First-principles data

Task: estimate the LAK ΔSCF on r2SCAN geometries result for a Zr atom (bonded to 7 O at 2.00 to 2.48 Å; 3.0 Å into the amorphous ZrO2 from the electrode's outer plane) in a stack of amorphous ZrO2 layer between (001)-oriented TiN electrodes (remark: atoms' shifts narrowly missed their lab check; one small model of the interface; the stack has a lower, rebuilt form; a final state screened by an electron from the metal, up to 1 eV under the poorly screened one; the oxide's binding energies are probably too high).
Answer: ΔE_B(Zr 3d) relative to ZrF4 vapor (solid referred to the Fermi level, vapor to the vacuum level) -8.63 eV